crystal; symmetry; method; absorption cross section per unit volume of a small sphere in water from 400 to 700 nm [μm²/μm³]; absorption cross section per unit volume of a small sphere in water from 700 to 1350 nm [μm²/μm³]
Ga₅IrSr; P4/mmm; r²SCAN; 17; 4.0
GaIrRuSc; Pmmm; r²SCAN; 12; 8.7
Al₂Ag; P4/nmm; r²SCAN; 3.7; 1.9
ScCeSb; I4/mmm; r2SCAN+rVV10; 12; 8.6